Calculated properties

trigonal Sc2Hf3Ir3Cu2Sn2Sb3 (P3m1), (01-12) surface
functional: r²SCAN
surface energy: 1.70 J/m²

gamma-molybdenum monocarbide
functional: r²SCAN
resistivity at 300 K: 8.4 μΩ cm
lab value: MoC (hexagonal): resistivity = 50 μΩ cm

TiPtAl5 (P4/mmm), interstitial He
functional: r²SCAN
change of the cell's net moment with one He atom added: 0.00 μB

tetragonal ordered W1.5Mo1.5Ga (P4mm)
functional: r²SCAN
computed band gap: 0.00 eV

rhombohedral Cu3HfTa3O11 (R-3c)
functional: r²SCAN+U
volume: 11.9 Å³ per atom

Ta2NbCo3Si3 (Imm2), (021) surface, no spin
functional: r²SCAN
remark: may be polar
surface energy: 2.92 J/m²

monoclinic Li4MgGe2TeSe6 (Cc)
functional: HSE
computed band gap: 2.76 eV

Ta4AlSiB4 (P2/c), (010) surface
functional: r²SCAN
surface energy: 1.87 J/m²